B2GP-PLYP-D3(BJ)//ωB97X-D3(BJ) gives the gas-phase ion-pair formation e⁻ + SiF3(OEt) → SiF3⁻ + OEt⁺ (rearranged) + e⁻ (remark: not checked against measurements) a 0 K thermochemical limit for the reaction of 9.36 eV.

HISS gives amorphous InGaZnO4 with an O vacancy, quenched at a rate of 3 K/ps (model 5 (168 atoms/cell), Fermi level at E_C, reservoir ½O2) (remark: a learned potential made the glass; not checked against measurements) a lowest defect formation energy over all sites, charge state +2 of 3.18 eV and a lowest defect formation energy over all sites, charge state 0 of 3.13 eV.

r²SCAN + SOC + a Boltzmann size-effect model predicts that L12 NbZn3 (orientation-averaged, single crystal, diffuse surface scattering (p = 0)) (remark: not checked against measurements; its bulk resistivity comes from a calculation that missed its lab check) has a resistivity of a 5 nm wide square wire at 295 K of 41.0 micro-ohm cm, a resistivity of a 10 nm wide square wire at 295 K of 26.2 micro-ohm cm, a resistivity of a 20 nm wide square wire at 295 K of 18.7 micro-ohm cm and a resistivity of a 50 nm wide square wire at 295 K of 14.2 micro-ohm cm.

DFT (PBEsol) gives LaPdIn2 (Cmcm) (r2SCAN-relaxed structure, a < c < b) a ballistic conductance per unit area across the (001) plane of 0.428 ×10¹⁵ S/m², a ballistic conductance per unit area across the (100) plane of 0.412 ×10¹⁵ S/m², a ballistic conductance per unit area across the (010) plane of 0.427 ×10¹⁵ S/m², a ballistic conductance per unit area across the (110) plane of 0.430 ×10¹⁵ S/m², a ballistic conductance per unit area across the (101) plane of 0.424 ×10¹⁵ S/m² and a ballistic conductance per unit area across the (011) plane of 0.453 ×10¹⁵ S/m².